crystal  symmetry  theory  remark  alloy formation enthalpy from the C2/m parent compounds BaCa4Te5 and BaSr4Te5 [meV atom⁻¹]
BaSr2Ca2Te5  C2/m, monoclinic  HSE06 hybrid DFT  doubtful: it includes the strain energy of another functional's geometry  6.338